Calculated properties

LiO5SiTa [P2_1/c] by r2SCAN meta-GGA => elastic modulus c11 278 GPa, elastic modulus c12 85.6 GPa, elastic modulus c13 123 GPa, elastic modulus c22 196 GPa, elastic modulus c23 71.4 GPa, elastic modulus c33 215 GPa